First-principles data

Task: estimate the MACE-MPA-0 (machine-learned potential) result for Al₄HfZrO₁₀ (aluminum hafnium zirconium oxide) [#38].
Answer: VRH shear modulus G 68.65 GPa, aggregate Young's modulus Y (VRH) 180.1 GPa, highest zone-center phonon frequency of the computed cell 821.2 cm-1, Poisson's ratio from the Hill-averaged bulk and shear moduli 0.312, polycrystalline P-wave velocity 7.165 km/s and aggregate shear-wave velocity VS 3.745 km/s